Calculated properties

BiY2O2 (space group I4/mmm, #139) by AM05 -> density of states within about 0.4 eV of the Fermi energy 0.123 states/eV per atom
Mo2C (molybdenum hemicarbide) (space group Pbcn, #60), boron dopant on a carbon site (B_C), 1 in 8 by optPBE-vdW -> density of states within about 0.4 eV of the Fermi energy 0.587 states/eV per atom
Mo2ZrB4 (space group C2/m, #12), tungsten dopant on a molybdenum site (W_Mo), 1 in 10 by HISS -> density of states within about 0.4 eV of the Fermi energy 0.249 states/eV per atom
AlPtCo5W (space group Amm2, #38) by GGA-PBEsol -> density of states within about 0.4 eV of the Fermi energy 1.184 states/eV per atom, near-E_F spin polarization -22.71 %, maximum local spin moment 0.732 μ_B
Y5Si3 (space group P6_3/mcm, #193), arsenic dopant on a silicon site (As_Si), 1 in 12 by HSE -> density of states within about 0.4 eV of the Fermi energy 0.447 states/eV per atom
RhIrSrO6 (space group P312, #149), neutral strontium self-interstitial (Sr_i), 27-atom cell by GGA-PBEsol -> density of states within about 0.4 eV of the Fermi energy 0.586 states/eV per atom, near-E_F spin polarization 1.40 %, total spin magnetic moment of the cell 1.682 μ_B, maximum local spin moment 0.454 μ_B
W (space group Pm-3n), As substituting for W (14-fold site), 1 in 32 by GGA-PBEsol -> density of states within about 0.4 eV of the Fermi energy 0.478 states/eV per atom
CaScPt2Al (space group I-4m2), neutral Al-on-Ca antisite, 25-atom cell by SOGGA -> density of states within about 0.4 eV of the Fermi energy 0.531 states/eV per atom
Pd2Mg4Ca (space group P4_2/mnm, #136) by HSE12s -> density of states within about 0.4 eV of the Fermi energy 0.364 states/eV per atom
ordered NpAs0.5P0.5 (space group P4/mmm, #123) by GGA-PBEsol -> density of states within about 0.4 eV of the Fermi energy 2.323 states/eV per atom, near-E_F spin polarization 88.50 %, maximum local spin moment 3.425 μ_B, ΔH_mix relative to NpAs (Pm-3m) and NpP (Pm-3m) 16.83 meV/atom
L12 Pt3Ti (space group Pm-3m, #221), lutetium dopant on a titanium site (Lu_Ti), 1 in 8 by DFT-LDA (remark: doubtful) -> density of states within about 0.4 eV of the Fermi energy 0.587 states/eV per atom
CuNbSe2 (space group P6_3mc, #186), neutral copper self-interstitial (Cu_i), 32-atom cell by GGA-PBEsol -> density of states within about 0.4 eV of the Fermi energy 0.221 states/eV per atom